First-principles data

At the hybrid DFT (HSE06) level, SrMg$_{6}$Al$_{2}$ [P4/mmm] shows a formation energy of -0.1 eV/atom. According to r2SCAN+D3(BJ), YLu3C2F4 [Cm] (remark: doubtful: it includes the strain energy of another functional's geometry) has a formation energy of -2.7 eV/atom. According to DFT (LDA), CaAl3 [Fm-3m] has a formation energy of 0.0 eV/atom. At the PET-MAD-S 1.6 (machine-learned potential) level, ordered W$_{0.75}$Mo$_{0.25}$N [Pm] shows a formation energy of -0.2 eV/atom.